Simulation summary

gas-phase reaction MoF4(OH) → MoF3(OH) + F; PBE0-D3(BJ); d(Mo-F) to the leaving ligand in the reactant 1.883 Å; total Mayer-Wiberg bond order to the leaving ligand 0.69; k_rel (relaxed force constant) of the bond undergoing dissociation 387 N/m; Bader fragment charge of the leaving ligand before dissociation -0.65 e; electronic bond dissociation energy without fragment relaxation 471 kJ/mol
gas-phase reaction MoOF3 → MoOF2 + F; PBE0-D3(BJ); d(Mo-F) to the leaving ligand in the reactant 1.852 Å; total Mayer-Wiberg bond order to the leaving ligand 0.78; k_rel (relaxed force constant) of the bond undergoing dissociation 387 N/m; Bader fragment charge of the leaving ligand before dissociation -0.61 e; electronic bond dissociation energy without fragment relaxation 485 kJ/mol
gas-phase reaction MoFCl5 → MoCl5 + F; PBE0-D3(BJ); d(Mo-F) to the leaving ligand in the reactant 1.845 Å; total Mayer-Wiberg bond order to the leaving ligand 0.76; k_rel (relaxed force constant) of the bond undergoing dissociation 386 N/m; Bader fragment charge of the leaving ligand before dissociation -0.56 e; electronic bond dissociation energy without fragment relaxation 351 kJ/mol
gas-phase reaction Mo(NtBu)2F2 → Mo(NtBu)2F + F; PBE0-D3(BJ); d(Mo-F) to the leaving ligand in the reactant 1.873 Å; total Mayer-Wiberg bond order to the leaving ligand 0.65; k_rel (relaxed force constant) of the bond undergoing dissociation 393 N/m; Bader fragment charge of the leaving ligand before dissociation -0.67 e; electronic bond dissociation energy without fragment relaxation 552 kJ/mol